Task: estimate the DFT-PBEsol result for tetragonal Al₃CuAs₂S₂ (P4̄m2).
Answer: θ_D^el 383.4 K

Q: What does LAK give for monoclinic Ag₂Te₂Se (C2/m) ((001) in-plane biaxial strain of -4.5%)?
A: The density of electronic states g(E) within roughly 0.2 eV on either side of the Fermi level is 0.448 states/eV per atom.

Q: What does DFT-PBEsol give for YNi4B (P6/mmm) (+1% biaxial strain in the (0001) plane)?
A: The density of electronic states g(E) within roughly 0.4 eV on either side of the Fermi level is 0.593 states/eV per atom, the strain energy E_s is 2.179 meV per atom and the average of the two in-plane principal stresses (tension taken as positive) is 3.043 GPa.

Q: What does DFT-PBEsol give for tetragonal Al₂CoPt₂FeMn₂ (P4̄m2)?
A: The density of electronic states g(E) within roughly 0.2 eV on either side of the Fermi level is 0.408 states/eV per atom, the spin polarization near the Fermi level is 90.44 %, the shear modulus (VRH average) is 76.50 GPa, the Hill-averaged Young's modulus is 204.5 GPa, the elastic constant C11 is 348.8 GPa and the elastic constant C12 is 89.12 GPa.

Task: estimate the MACE-MPA-0 (machine-learned potential) result for cubic Y₂SbTe (Fd3̄m).
Answer: enthalpy of formation -1.31 eV/atom

As measured, unstrained HfB2 (P6/mmm) has a band gap of 0 eV (a metal, no gap).
Task: estimate the r²SCAN-L result for hexagonal HfB₂ (uniaxial [11̄00] strain of +2%).
Answer: calculated band gap 0.00 eV

Q: What does DFT-PBEsol give for double perovskite YBa₂SbO₆?
A: The volume is 14.8 A^3/atom.

Task: estimate the PBEsol+U+SOC result for cubic VS₂ (Pa3̄) (parallel spins).
Answer: net spin moment 1.00 Bohr magnetons per atom

Q: What does DFT-PBEsol give for orthorhombic TlHg₂LiTe₄ (Ama2)?
A: The volume is 33.8 A^3/atom.

Q: What does DFT-PBEsol give for La2RuAlO6 (R-3)?
A: The calculated band gap is 0.00 eV.

Task: estimate the PBEsol+DMFT result for orthorhombic CoZrSi (Pnma).
Answer: maximum PM-phase persistent d-shell moment 0.165 Bohr magnetons, largest instantaneous d-electron local moment 1.415 Bohr magnetons and quasiparticle mass enhancement factor m*/m_b 1.214

Task: estimate the DFT-r2SCAN result for orthorhombic Pd₃Cu₃V₂ (Fmmm).
Answer: net spin moment 0.66 Bohr magnetons per atom

Task: estimate the DFT (LDA) result for Ca2MgPd4Ga3 (P-4m2).
Answer: calculated band gap 0.00 eV

Q: What does DFT-PBEsol give for Ti2Ru2CoCuAl2 (P-4m2) (P-4m2 order with 33% unlike pairs) (remark: doubtful)?
A: The relative energy taking the P4̄m2 atomic ordering with 100% unlike-species pairs as zero is -34.25 meV per atom.

Q: What does SevenNet-l3i5 (machine-learned potential) give for tetragonal Cu₅Nb₃ (P4/mmm) (remark: doubtful: it relaxed to a cell whose proportions differ from the given one's by over 8%)?
A: The elastic constant C44 is 91.23 GPa, the VRH Poisson's ratio is 0.372, the polycrystalline longitudinal sound velocity is 5.065 km/s, the speed of sound (shear waves, polycrystal) is 2.288 km/s and the θ_D^el is 315.8 K.

Q: What does AM05 give for cubic Cd₃V (Pm3̄m) (remark: not the ground state)?
A: The volume is 18.5 A^3/atom.